Computed values

PET-MAD-S 1.6 (machine-learned potential) gives ZnBi2O6 (space group C2) a lowest optical phonon at the zone centre (negative if imaginary) of 81.25 cm⁻¹.

PET-MAD-S 1.6 (machine-learned potential) predicts that ZnCs₂Si (space group No. 63) has a lowest optical phonon at the zone centre (negative if imaginary) of 39.32 cm⁻¹.

SevenNet-0 (machine-learned potential) gives IrY₄Se₃ (space group No. 65) a lowest optical phonon at the zone centre (negative if imaginary) of 68.07 cm⁻¹.

rVV10 predicts that AgPd₂Cr (space group No. 123) has a lowest optical phonon at the zone centre (negative if imaginary) of 120.0 cm⁻¹.

PET-OMat-S (machine-learned potential) gives Mn₅MgSe₆ (space group No. 189) a lowest optical phonon at the zone centre (negative if imaginary) of 54.92 cm⁻¹.

GGA-PBEsol gives AlRu₃U₂ (space group No. 194) a lowest optical phonon at the zone centre (negative if imaginary) of -42.26 cm⁻¹.

SevenNet-0 (machine-learned potential) gives IrFe₅ (space group No. 38) (remark: doubtful: it relaxed to a cell whose proportions differ from the given one's by over 8%) a lowest optical phonon at the zone centre (negative if imaginary) of 78.09 cm⁻¹.

GGA-PBEsol gives Al₂CS (space group No. 115) a lowest optical phonon at the zone centre (negative if imaginary) of 219.5 cm⁻¹.